[SevenNet-0 (machine-learned potential)] ordered ZnS0.4Se0.2Te0.4 (space group Cm, monoclinic), -1% biaxial strain parallel to (001): ΔE vs. the undeformed cell = 1.030 meV atom⁻¹, avg. in-plane stress (+ = tension) = -0.676 GPa